Calculated properties

Q: What does optB88-vdW give for LaRu3SiGe (space group P63/mmc) (remark: doubtful: it includes the strain energy of another functional's geometry)?
A: The ΔE$_{mix}$ vs. P6/mmm LaRu$_{3}$Ge$_{2}$ and P6/mmm LaRu$_{3}$Si$_{2}$ is 9.971 meV/atom.

Q: What does optB88-vdW give for Ge3 La2 Ru6 Si1 (space group P-6m2) (remark: doubtful: it includes the strain energy of another functional's geometry)?
A: The ΔE$_{mix}$ vs. P6/mmm LaRu$_{3}$Ge$_{2}$ and P6/mmm LaRu$_{3}$Si$_{2}$ is 1.509 meV/atom.